Computed values

| crystal | space group | case | method | remark | isotropic hyperfine parameter a for zirconium-91 [MHz] |
|---|---|---|---|---|---|
| monoclinic zirconium(IV) oxide | - | hydrogen–yttrium defect pair (H(i)–Y(Zr)), charge -1, spin 1/2, about C1 symmetry, nucleus: Zr with 7 O at 2.03 to 2.29 Å, 3.32 Å from the atom with the most spin | r2SCAN on HSE06 geometries | hardly checked against measurements for such a metal; this charge is never the stable one; much of the isotropic part may be the PAW potential's error; the isotropic part is numerically unsure by about 3 MHz; the orbital term is left out, and may be large; the isotropic part lacks core polarization; in a test radical the isotropic part was over 25% off the all-electron value | 8.99 |
| ordered Hf0.5Zr0.5O2 | Pc, #7 | gallium–carbon defect pair (Ga(Hf)–C(O)), polar orthorhombic phase, Hf and Zr in alternate (001) planes, charge 0, spin 1/2, on the O site with 2 Hf and 1 Zr at a mean 2.11 Å, about C1 symmetry, nucleus: Zr with 7 O at 2.03 to 2.83 Å and 1 C at 2.31 Å, 2.31 Å from the atom with the most spin | PBEsol on HSE06 geometries | this charge is never the stable one; the isotropic part is numerically unsure by about 3 MHz; the isotropic part lacks core polarization | 9.29 |
| α-Al2O3 | R-3c | C on O's site next to Zr on Al's site, charge 0, spin 1/2, about C1 symmetry, nucleus: Zr with 5 O at 2.00 to 2.18 Å and 1 C at 2.04 Å, part of the defect, 2.04 Å from the atom with the most spin | DD-PBE0 on HSE06 geometries | the isotropic part is numerically unsure by about 3 MHz; the isotropic part lacks core polarization | -182 |